Simulation summary

Crystal	Symmetry	Functional	Energy of formation [eV/atom]
TiSiO4	Cmmm	SCAN	-3.11